First-principles data

Within RPBE, interstitial C in the Σ5 (210)[001] symmetric tilt GB of CaF2-structured NiSi₂ (one solute atom per 1.30 nm²) (remark: not checked against measurements; the cut leaves faces that lie above the crystal's plain ones) is found to have a Δ(2γ_int) per solute atom in the Rice-Wang model, solute at its most stable site on either fracture surface (negative = embrittling) of 0.20 eV.
Within HSE06 on r2SCAN+rVV10 geometries, co-substituted antipolar Pbca-HfO₂ with Sc at a cation fraction of 12.5% and F at an anion fraction of 6.25% (stress-free, one quasi-random Hf28Sc4O60F4 cell) (remark: not checked against measurements) is found to have an E_HOMO − E_HOMO(polar Pca2_1 phase), anion-aligned of -0.10 eV and a ΔEC relative to the polar Pca21 phase (aligned at the anions) of -0.15 eV.